First-principles data

orthorhombic Ca3MgS3O (Amm2) | DFT-PBEsol | static dielectric constant: 10.6
rhombohedral RbNaLiAsCl6 (R3) | DFT-r2SCAN | formation energy: -1.58 eV/atom